Calculated properties

r2SCAN+rVV10//rev-vdW-DF2 predicts that the reaction Ni(dmap)2(g) + 2 BH3(g) → Ni(s) + 2 BH2OCH(CH2N(CH3)2)(CH3)(g) + H2(g) (dmap: 1-dimethylamino-2-propoxide) (remark: this method missed its lab check, putting depositions too far uphill) has an electronic reaction energy of -4.49 eV, a reaction free energy with each gas at 1 bar (200 °C) of -4.32 eV, a reaction free energy with each gas at 1 bar (300 °C) of -4.31 eV and a reaction free energy with each gas at 1 bar (400 °C) of -4.29 eV.
r2SCAN+rVV10//rev-vdW-DF2 predicts that the reaction ScCp2Cl(g) + SiCl4(g) + 5/2 H2(g) → ScSi(s) + 5 C2H2(g) + 5 HCl(g) (remark: this method missed its lab check, putting depositions too far uphill) has an electronic reaction energy of 17.06 eV, a reaction free energy with each gas at 1 bar (200 °C) of 12.22 eV, a reaction free energy with each gas at 1 bar (300 °C) of 11.30 eV and a reaction free energy with each gas at 1 bar (400 °C) of 10.38 eV.
RPBE//rev-vdW-DF2 gives the reaction HfBr4(g) + 4 SiH4(g) → HfSi2(s) + 2 SiBr2(g) + 8 H2(g) (remark: this method missed its lab check, putting depositions too far uphill) an electronic reaction energy of 3.66 eV, a reaction free energy with each gas at 1 bar (200 °C) of 0.61 eV, a reaction free energy with each gas at 1 bar (300 °C) of 0.04 eV and a reaction free energy with each gas at 1 bar (400 °C) of -0.54 eV.
rev-vdW-DF2 predicts that the net reaction Ti(C₆H₆)₂(g) + SiH₄(g) = TiSi(s) + 2C₆H₆(g) + 2H₂(g) (remark: this method missed its lab check, putting depositions too far uphill) has an electronic reaction energy of -1.64 eV, a reaction free energy with each gas at 1 bar (200 °C) of -2.78 eV, a reaction free energy with each gas at 1 bar (300 °C) of -3.01 eV and a reaction free energy with each gas at 1 bar (400 °C) of -3.24 eV.